{"compound": "a-InGaZnO (In:Ga:Zn = 1:1:4)", "system": "In atom (neighbours O at 2.07, 2.12, 2.14, 2.16 and 2.26 Å; nearest metal Zn at 2.99 Å; 2.5 Å from the defect) at an O vacancy holding two H (charge +1; as two H on metals; the missing O was bonded to 2 In and 2 Zn; nearest metals Zn at 2.0 Å, In at 2.0 Å, Zn at 2.2 Å, In at 2.9 Å and Ga at 3.0 Å)", "method": "r²SCAN", "remark": "a learned potential made the glass; the structure isn't a minimum in HSE06; this form is never the stable one in HSE06", "net s spin on the atom (in its PAW sphere) [electrons]": -0.003, "net p spin on the atom (in its PAW sphere) [electrons]": -0.003, "net d spin on the atom (in its PAW sphere) [electrons]": 0.001}
{"compound": "a free-standing (101) film of 8 cation layers cut from polar orthorhombic (Pca21) ZrO2", "system": "polar axis c, with 1 NH3 taken up on each face per 37 Å² cell", "method": "one-shot HSE06 on r²SCAN+rVV10 orbitals and geometries", "remark": "not checked against measurements; it may have no barrier to the lower form; sensitive to the arrangement of H; only metastable; the k-mesh can miss a band edge", "electron affinity (from the bulk band edge, polarization's positive face) [eV]": 1.25, "electron affinity (from the bulk band edge, polarization's negative face) [eV]": 2.52}
{"compound": "Ru(10-15): cyclo[CH2CH2CH2CH2CH2]* → cyclo[CH2CH2CH2CH2CH]* + H*", "method": "harmonic transition-state theory on RPBE//rev-vdW-DF2", "remark": "the reactant is unbound in this method, so this means little", "log10 of the forward rate constant in s⁻¹ (200 °C)": 9.4, "log10 of the forward rate constant in s⁻¹ (300 °C)": 9.9, "log10 of the forward rate constant in s⁻¹ (400 °C)": 10.3}
{"compound": "polar orthorhombic (Pca21) Hf0.5Zr0.5O2 with Si on 6.25% of the cation sites", "system": "clamped to the polar phase's (111) plane at -2% biaxial strain, in its own lowest orientation, one quasi-random Hf15Zr15Si2O64 cell", "method": "HSE06 on r²SCAN+rVV10 geometries", "remark": "not checked against measurements", "calculated band gap (counting any defect levels) [eV]": 5.72}
{"compound": "F-doped amorphous In-Zn-O (one F_O, In:Zn = 1:1)", "system": "at an O site originally bonded to Zn at 1.86 Å, Zn at 1.88 Å, In at 2.07 Å", "method": "DD-PBE0", "remark": "a learned potential made the glass; not checked against measurements; one site in one model", "transition level below conduction band (+1/-1) [eV]": -0.34}
{"compound": "gaseous (tert-butylimido)tris(diethylamido)tantalum (Ta(NtBu)(NEt2)3)", "system": "N atom (bonded to C and Ta), isolated molecule", "method": "HSE06 ΔSCF on r²SCAN+rVV10 geometries", "remark": "its lab check passed, but lacked some of these elements", "core-level N 1s binding energy (from the vacuum level, calibrated to one measured line) [eV]": 401.61, "core-level N 1s binding-energy shift (relative to N bonded to 3 H in gaseous NH3) [eV]": -3.91}
{"compound": "the reaction Ru(acac)2(CO)2* → Ru(acac)(CO)2* + acac* on Al-terminated RuAl(100)", "system": "acac: acetylacetonate", "method": "r²SCAN+rVV10//rev-vdW-DF2", "remark": "the same calculation in rev-vdW-DF2 missed its lab check", "activation barrier from the adsorbed reactant [eV]": 0.52, "energy of the transition state relative to the gas-phase reactant [eV]": -3.37}
{"compound": "Y-doped 180° (010) domain wall (Y on the Hf site) in the polar orthorhombic Pca2_1 phase of Hf0.5Zr0.5O2", "system": "with the tetragonal pattern kept and the polar layers in register, cations ordered in planes that alternate along c, charge -1, defect at (0, 0, 0) of the non-polar parent's cell, one defect per 53 Å² of wall", "method": "PBEsol on r²SCAN+rVV10 geometries", "remark": "not checked against measurements; uncorrected for its images' field, which can attract the wall", "size of its energy difference between the two domains [eV]": 0.000}
{"compound": "gas-phase reaction MoOF4 + SiH(OSiH3)3 → MoH(O)F3 + SiF(OSiH3)3", "system": "second reactant: a molecular model of a hydride; surface modeled: silica", "method": "ωB97X-D3(BJ)", "Mo-F distance (reacting bond in the first reactant) [Å]": 1.84, "Mo-F Mayer bond order (reacting bond in the first reactant)": 0.90, "Hirshfeld charge on the Mo in the first reactant [e]": 1.13, "Si-H distance (reacting bond in the second reactant) [Å]": 1.47, "Si-H Mayer bond order (reacting bond in the second reactant)": 0.97, "Hirshfeld charge on the Si at the reaction site in the second reactant [e]": 0.56}
{"compound": "Cl solute atom at the Σ3 (111) symmetric tilt grain boundary about [1-10] in fcc Rh", "system": "one solute atom per 0.75 nm²", "method": "r²SCAN", "remark": "not checked against measurements; the host has moments that may be an artifact", "free-surface segregation energy from a substitutional site in bulk Rh (negative if bound) (solute at its most stable site on either fracture surface) [eV]": -4.99}
{"compound": "aqueous cleavage of the Ge-O bond of GeH(GeH3)2-OH (a cluster model of germanium) by F⁻", "system": "3 further explicit waters, etchant at 1 mol/L, an alternative to the lowest path found, associative path", "method": "ωB97M-V/SMD//B3LYP-D4", "remark": "this method missed its lab check; rough, as a constrained structure stands in for a saddle", "Gibbs energy barrier at 25 °C (largest rise from the reactants or any minimum reached first) [kJ/mol]": 86.6}
{"compound": "AlTiN2", "space_group": "I4_1/amd", "system": "vacancy-assisted diffusion of substitutional silicon on nitrogen sites, an ordered alloy", "method": "r²SCAN", "remark": "this method missed its lab check", "activation energy of diffusion at a fixed vacancy concentration [eV]": 2.72}
{"compound": "bare W(110)", "system": "tetrakis(dimethylamido)hafnium adsorbed on a full inhibitor layer of benzotriazole (bound by benzotriazole → C6H5N3*; 2.0 per nm²), less one molecule per cell,, 1.48 nm² cell", "method": "transition-state theory on optB88-vdW//r²SCAN+rVV10", "remark": "not checked against measurements; with estimated vibrations", "Arrhenius activation energy of molecular desorption (250 °C) [eV]": 1.91, "log10 of the rate constant of molecular desorption in s⁻¹ (150 °C)": 1.0, "log10 of the rate constant of molecular desorption in s⁻¹ (250 °C)": 5.3, "log10 of the rate constant of molecular desorption in s⁻¹ (350 °C)": 8.2}
{"compound": "tetragonal TiSrO3", "system": "lanthanum dopant on a strontium site, charge +1, atom: O with 2 Ti at 1.96 to 1.99 Å, 1 La at 2.58 Å and 3 Sr at 2.73 to 2.97 Å, 2.6 Å from the defect", "method": "r²SCAN ΔSCF", "remark": "such values missed their lab check", "core-level O 1s binding-energy shift (relative to the same site in the perfect crystal) [eV]": 0.04, "core-level O 1s binding-energy shift (relative to the mean over O's sites in the perfect crystal) [eV]": 0.04, "initial-state part of the O 1s shift (relative to the same site in the perfect crystal) [eV]": 0.05, "final-state (screening) part of the O 1s shift (relative to the same site in the perfect crystal) [eV]": -0.01}
{"compound": "CCHCHCHCO* dissociation to CCHCHCHC* + O* at the (111) surface of nickel", "method": "optB88-vdW//rev-vdW-DF2", "remark": "not checked against measurements", "reaction energy (each species adsorbed separately) [eV]": -0.76}
{"compound": "a-InGaZnO (In:Ga:Zn = 3:1:2)", "system": "O atom (bonded to 1 In, 1 Ga and 1 Zn; 2.39 Å from the defect) at interstitial H (charge +1; as a hydroxyl; nearest metals Zn at 2.5 Å, In at 2.7 Å, Ga at 2.8 Å, Ga at 3.0 Å and In at 3.1 Å)", "method": "r²SCAN", "remark": "such values missed their lab check; a learned potential made the glass; the structure isn't a minimum in HSE06", "quadrupole coupling C_Q of ¹⁷O [MHz]": 4.88, "field-gradient asymmetry η": 0.72}
{"compound": "wurtzite-structure GaN containing 4.17 at.% strontium and 4.17 at.% titanium relative to total cations", "system": "stress-free, one quasi-random Ga44Sr2Ti2N48 cell", "method": "HSE", "remark": "not checked against measurements", "lattice constant a [Å]": 3.222, "lattice constant c [Å]": 5.213}
{"compound": "Si3N4 (amorphous, 4.3 NH2 + 4.3 NH per nm²)", "system": "surface Si atom (bonded to 4 N, and to N of the adsorbate; 1.7 Å below the adsorbate-free surface's top heavy atom) beside intact adsorbed NH3, coverage 0.86 per nm²", "method": "r²SCAN ΔSCF on r²SCAN+rVV10 geometries", "remark": "its lab check passed, but had no case like this; one small patch, and a learned potential made the glass; the surface is metastable, as it has a lower form", "core-level Si 2p3/2 binding energy (from the vacuum level of the adsorbate-free surface, calibrated to one measured line) [eV]": 105.50, "core-level Si 2p3/2 binding-energy shift (relative to the substrate's own line) [eV]": 0.27, "initial-state part of the Si 2p3/2 shift (relative to the substrate's own line) [eV]": 0.24, "final-state (screening) part of the Si 2p3/2 shift (relative to the substrate's own line) [eV]": 0.03}
{"compound": "a-InGaZnO (In:Ga:Zn = 2:1:2)", "system": "Zn atom (bonded to 4 O; 3.60 Å from the defect) at interstitial H (charge +1; as a hydroxyl; nearest metals In at 2.5 Å, Zn at 2.7 Å, In at 2.8 Å, Ga at 2.9 Å and In at 3.1 Å)", "method": "LAK on r²SCAN geometries", "remark": "such values missed their lab check; a learned potential made the glass", "quadrupole coupling C_Q of ⁶⁷Zn [MHz]": 16.9}
{"compound": "clean AlN (11-20)", "system": "reaction Mg (adatom) + Al (top layer) → Mg (top layer) + Al (adatom) (an adatom's exchange into the top layer), 1.07 nm² cell", "method": "RPBE//r²SCAN+rVV10", "remark": "not checked against measurements", "activation barrier [eV]": 1.46, "reverse barrier [eV]": 0.94}
{"compound": "isolated Mo adatom on Au(111)", "method": "transition-state theory on r²SCAN+rVV10", "remark": "this method missed its lab check on barriers; only a scale, as the barrier is under 3 kT", "rate per path of hopping in the easiest direction (25 °C) [s⁻¹]": 1.8e+11, "rate per path of hopping in the easiest direction (100 °C) [s⁻¹]": 2.8e+11, "rate per path of hopping in the easiest direction (250 °C) [s⁻¹]": 4.8e+11, "rate per path of hopping in the easiest direction (400 °C) [s⁻¹]": 6.4e+11}
{"compound": "hydroxylated w-ZnO(0001) with a bridging OH coverage of 5.6 nm⁻²", "system": "surface Zn atom (bonded to 4 O; 1.3 Å below the adsorbate-free surface's top heavy atom; one of 2 alike) beside the adsorbed product of the step O-H* + AlCl3 → O-AlCl2* + HCl, coverage 0.92 per nm²", "method": "r²SCAN ΔSCF on r²SCAN+rVV10 geometries", "remark": "its lab check passed, but had no case like this; the slab has an unscreened polarization field; the slab's own field lowers the top's lines by roughly 0.2 eV against the substrate's; the product may have lower forms", "core-level Zn 2p3/2 binding-energy shift (relative to the substrate's own line) [eV]": 0.43, "initial-state part of the Zn 2p3/2 shift (relative to the substrate's own line) [eV]": 0.21}
{"compound": "F at the Σ7 [-111] symmetric tilt boundary with a (321) boundary plane in bcc Mo", "system": "one solute atom per 0.93 nm²", "method": "GGA-PBEsol", "remark": "only its sign in r2SCAN was checked against measurements", "Rice-Wang change in the work of separation per solute atom (negative if embrittling) (solute at its most stable site on either fracture surface) [eV]": -3.32}
{"compound": "a-InGaZnO (In:Ga:Zn = 2:1:1)", "system": "In atom (bonded to 6 O; 3.84 Å from the defect) at an O vacancy holding one H (charge -1; as H on metal; the missing O was bonded to 2 In and 2 Zn; nearest metals Zn at 1.5 Å, Zn at 2.1 Å, In at 2.5 Å, In at 2.5 Å and In at 2.9 Å)", "method": "r²SCAN", "remark": "such values missed their lab check, which had only other elements; a learned potential made the glass; it may ionize in a larger cell; metals trap two of the electrons, and in HSE06 such forms are almost never as stable as charge +1; includes a lasting rearrangement of the glass", "quadrupole coupling C_Q of ¹¹⁵In [MHz]": 265, "field-gradient asymmetry η": 0.48}
{"compound": "gaseous CI4", "system": "name: tetraiodomethane", "method": "ωB97M-V//ωB97X-D3(BJ)", "vertical ionization energy [eV]": 9.11}
{"compound": "amorphous In-Zn-O with In:Zn = 1:2", "system": "O atom (bonded to 2 In and 2 Zn; 3.27 Å from the defect) at interstitial H (charge +1; as a hydroxyl; nearest metals Zn at 2.3 Å, In at 2.6 Å, In at 2.8 Å, In at 2.9 Å and Zn at 3.2 Å)", "method": "r²SCAN", "remark": "not checked against measurements; a learned potential made the glass; without the cell's charged background, about 0.2 eV higher per unit of positive charge; with the core hole its sign may differ", "initial-state O 1s binding-energy shift (relative to its element's mean in the defect-free film) [eV]": 0.13, "initial-state O 1s binding-energy shift (relative to the same atom without the defect) [eV]": 0.00}
{"compound": "W_6 cluster on monolayer MoTe2", "system": "lowest form found, unreacted with the surface", "method": "r²SCAN+rVV10", "remark": "this method missed its lab check; rests on an intact structure that is metastable against reacting with the surface; the program warned about an electronic state", "energy per atom relative to the bulk metal [eV]": 3.41, "binding energy per atom against free atoms (positive if bound) [eV]": 4.95, "energy to split into adsorbed clusters of 4 and 2 atoms [eV]": 6.50, "energy to split into adsorbed clusters of 3 and 3 atoms [eV]": 7.16}
{"compound": "α-cristobalite SiO2(101) surface with 4.9 single silanol groups per nm²", "system": "band of the bend of OH bonded to Si (mixed with the Si-O stretch of OH bonded to Si; the higher in wavenumber of 2 such; one mode per cell) at the reacting site after the step O-H* + SiH2I2 → O-SiH2I* + HI, 1.6 nm² cell", "method": "GGA-PBEsol", "remark": "such values missed their lab check in r2SCAN+rVV10; the product may have lower forms", "harmonic wavenumber [cm-1]": 890}
{"compound": "amorphous Al2O3", "system": "one Ne atom, at one cell's bottleneck, in a ring of 4 Al and 4 O atoms, centred 1.62 Å from the nearest atom of the undisturbed glass, closest contact Ne to O 2.19 Å", "method": "r²SCAN+rVV10", "remark": "not checked against measurements; a learned potential made the glass; bonds of the glass change", "barrier to permeation (highest point of the easiest path through the glass, relative to the free gas) [eV]": 2.83, "barrier to diffusion (highest point of the easiest path through the glass, relative to the lowest site) [eV]": 2.62, "zero-point correction to the barrier to permeation [eV]": 0.05}
{"compound": "transition state of the gas-phase reaction Hf(CH3O)3Cp + cyclo[OSiH2OSiH2OSiH2] → Hf(OSiH2OSiH2OSiH2OCH3)(CH3O)2Cp", "system": "singlet path; second reactant: a molecular model of a siloxane ring of three Si; surface modeled: silica", "method": "ωB97X-D3(BJ)", "Si-O distance (forming bond) [Å]": 1.82, "Si-O Mayer bond order (forming bond)": 0.68}
{"compound": "bare monoclinic HfO2(-111)", "system": "reaction MoO2Cl2 → MoO2Cl* + Cl* (dissociative adsorption), 1.31 nm² cell", "method": "r²SCAN+rVV10", "zero-point correction to the adsorption energy before reaction [eV]": 0.05, "zero-point correction to the reaction energy (from the separated reactants to the product) [eV]": 0.04}
{"compound": "polar orthorhombic Pca2₁ Hf0.5Zr0.5O2 with La on an Hf site paired with a vacant O site at the 180° domain wall on (010)", "system": "with the tetragonal pattern reversed and the polar layers in register, which is locally Pbca, cations ordered in planes that alternate along c, charge +1, defect at (0, 0, 0) and (-0.25, -0.25, -0.25) of the non-polar parent's cell, 3-fold O site, one defect per 53 Å² of wall, wall moving with oxygen crossing the cation plane", "method": "HSE06 on r²SCAN+rVV10 geometries", "remark": "not checked against measurements; uncorrected for its images' field, which can attract the wall", "barrier for the wall to step through the defect (easier direction) [eV]": 0.731, "barrier for the wall to step through the defect (harder direction) [eV]": 1.948, "highest overall climb for the wall to pass the defect (easier direction) [eV]": 0.972, "highest overall climb for the wall to pass the defect (harder direction) [eV]": 2.156}